DFT results

Calculations on the (100) surface of vanadium(III) oxide (V2O3) in #12 (thickness t = 9.9 Å) with r2SCAN yield a mean distance to the closest neighbouring atom of 1.901 Å, a geometric slab thickness excluding atomic radii of 9.240 Å and a shortest interatomic distance of 1.772 Å.
With r2SCAN, we obtain for the (010) surface of ordered Ge2.5Si1.5C in #44 (thickness t = 5.4 Å) a mean distance to the closest neighbouring atom of 2.114 Å, a geometric slab thickness excluding atomic radii of 4.803 Å and a shortest interatomic distance of 1.474 Å.
With r2SCAN, we obtain for the (100) surface of Co2Pt in Pnma (5.1 Å film) a mean distance to the closest neighbouring atom of 2.406 Å, a geometric slab thickness excluding atomic radii of 3.947 Å and a shortest interatomic distance of 2.346 Å.
With PBEsol, we obtain for the (11-20) surface of MnTiSb in #194 (thickness t = 6.7 Å) (remark: doubtful) a mean distance to the closest neighbouring atom of 2.691 Å, a geometric slab thickness excluding atomic radii of 5.013 Å and a shortest interatomic distance of 2.631 Å.
With r2SCAN, we obtain for the (001) surface of Sc2NO in #15 (thickness t = 6.7 Å) a mean distance to the closest neighbouring atom of 2.181 Å, a geometric slab thickness excluding atomic radii of 4.527 Å and a shortest interatomic distance of 2.147 Å.
Calculations on the (110) surface of SnRu2Mn in #225 (thickness t = 6.5 Å) with r2SCAN (remark: not the ground state) yield a mean distance to the closest neighbouring atom of 2.607 Å, a geometric slab thickness excluding atomic radii of 4.897 Å and a shortest interatomic distance of 2.538 Å.
Calculations on the (110) surface of chalcopyrite GaAlAs2 in I-42d (18.0 Å film) with HSE06 yield a mean distance to the closest neighbouring atom of 2.447 Å, a geometric slab thickness excluding atomic radii of 16.52 Å and a shortest interatomic distance of 2.420 Å.
With r2SCAN, we obtain for the (010) surface of CuPdSr2As4 in #38 (thickness t = 11.0 Å) a mean distance to the closest neighbouring atom of 2.650 Å, a geometric slab thickness excluding atomic radii of 9.250 Å and a shortest interatomic distance of 2.389 Å.